DFT results

monoclinic Dy3Si3O10F (space group #14)
functional: r²SCAN
formation energy: -3.58 eV/atom

monoclinic intermetallic MgPd2Cu2 (space group #12)
functional: r²SCAN
field gradient Vzz (Mg): 0.86 ×10²¹ V/m²
field gradient's asymmetry (Mg): 0.36
quadrupole coupling size (Mg): 4.13 MHz
highest NQR line (Mg): 1.21 MHz
field gradient Vzz (Pd): -3.23 ×10²¹ V/m²
field gradient's asymmetry (Pd): 0.70